Computed values

r2SCAN+SOC gives a (11-20)-oriented surface of intermetallic Au3Cu (R-3m) (8.5 Å thin film) an E_vac − EF of 4.92 eV.
DFT (r2SCAN) predicts that a neutral Cl interstitial in Sc7CoCl12 (scandium cobalt chloride) (R-3) (supercell size: 40 atoms) has a net spin magnetic moment per cell of 1 μ_B and a max. atomic spin moment ms of 0.188 μ_B.
HSEsol predicts that Ni on the As site (site 1 of 2) in Sc4As3Te (P63/mmc) (substituted fraction x = 1/18) has an electronic DOS in a window of about ±0.4 eV centered on the Fermi energy of 0.288 states/eV per atom.
hybrid DFT (HSE06) gives ScAgV2O7 (C2) a calculated largest Eg near the Fermi energy of 3.538 eV and a calculated occupied-unoccupied gap of 3.538 eV.
hybrid DFT (HSE06) gives In substituting for Ni in BaNi2As2O8 (R-3) (1 in 8) (remark: doubtful: it includes the strain energy of another functional's geometry) a substitutional energy of 2.74 eV.
r2SCAN+SOC predicts that Ti4Ir3 (P63/m) has an electronic DOS in a window of about ±0.4 eV centered on the Fermi energy of 0.598 states/eV per atom.
DFT (r2SCAN) gives Sn substituting for Ga in Y3Pd4Ga4 (C2/m) (1 in 12) an electronic DOS in a window of about ±0.4 eV centered on the Fermi energy of 0.521 states/eV per atom.
Experimentally, V2O3 (monoclinic) has an ordered moment of 1.2 μB (for V, low-temperature phase). TM predicts that V2O3 (R-3) (remark: doubtful) has a max. atomic spin moment ms of 1.663 μ_B.
DFT (r2SCAN) gives a neutral Zn monovacancy (site 2 of 3) in Mg4CdZn3O8 (magnesium cadmium zinc oxide) (P1) (supercell size: 32 atoms) a net spin magnetic moment per cell of 2 μ_B and a max. atomic spin moment ms of 0.382 μ_B.
DFT-PBEsol gives Pb substituting for Al in GaAlNP (P-4m2) (1 in 8) an electronic DOS in a window of about ±0.4 eV centered on the Fermi energy of 0.078 states/eV per atom.
hybrid DFT (HSE06) gives a neutral Rh monovacancy in a sheet of RhPoBr (supercell size: 36 atoms) a valence band maximum below the vacuum level of 5.64 eV.
DFT (r2SCAN) predicts that neutral antisite vanadium on the Ru sublattice in VRu4Ge3 (vanadium ruthenium germanide) (I4/mmm) (supercell size: 32 atoms) (remark: doubtful) has an electronic DOS in a window of about ±0.4 eV centered on the Fermi energy of 0.371 states/eV per atom, a spin polarization P close to the Fermi level of 33.25 %, a net spin magnetic moment per cell of 0.854 μ_B and a max. atomic spin moment ms of 0.768 μ_B.